Simulation summary

hcp In (space group P63/mmc)
functional: BLYP
lowest ω_opt(Γ) (< 0 if imaginary): 27.53 cm-1

CrC (space group Fm-3m), -1.6% biaxial strain in the (110) plane
functional: PET-OMat-S (machine-learned potential)
lowest ω_opt(Γ) (< 0 if imaginary): 412.8 cm-1

ScTiW (space group Imma)
functional: PET-OMat-S (machine-learned potential)
lowest ω_opt(Γ) (< 0 if imaginary): -64.97 cm-1

CsK2RbAu2P2 (space group Pm)
functional: r2SCAN
lowest ω_opt(Γ) (< 0 if imaginary): 39.36 cm-1

Ga2Al5P4Sb3 (space group R3m)
functional: PBEsol
lowest ω_opt(Γ) (< 0 if imaginary): 32.99 cm-1
average lattice thermal conductivity at room temperature: 14.82 W/mK
κL (⊥ c, 300 K): 18.51 W/mK
c-axis phonon thermal conductivity κph at room temperature: 7.451 W/mK
mean phonon thermal conductivity κph at room temperature, excluding phonon-isotope scattering: 14.99 W/mK

CaScPt2Zn (space group I-4m2)
functional: HSE06
lowest ω_opt(Γ) (< 0 if imaginary): 86.03 cm-1

Ni2SiO4 (space group Fd-3m), -0.8% biaxial strain in the (110) plane
functional: rigid-ion Morse (force field)
lowest ω_opt(Γ) (< 0 if imaginary): 162.0 cm-1

HfRuRhIn (space group F-43m)
functional: LDA
lowest ω_opt(Γ) (< 0 if imaginary): 156.1 cm-1

CsZnSb (space group P63/mmc)
functional: r2SCAN
lowest ω_opt(Γ) (< 0 if imaginary): 35.24 cm-1
average lattice thermal conductivity at room temperature: 2.323 W/mK
κL (⊥ c, 300 K): 2.855 W/mK
mean phonon thermal conductivity κph at room temperature, excluding phonon-isotope scattering: 2.364 W/mK

Ta6IrPd (space group I4/mmm)
functional: PBEsol
lowest ω_opt(Γ) (< 0 if imaginary): 26.37 cm-1

MgCuF4 (space group P21/c)
functional: HSE06
lowest ω_opt(Γ) (< 0 if imaginary): 88.87 cm-1

Cd2Sn2AsBiSb2 (space group C2)
functional: r2SCAN
lowest ω_opt(Γ) (< 0 if imaginary): 29.31 cm-1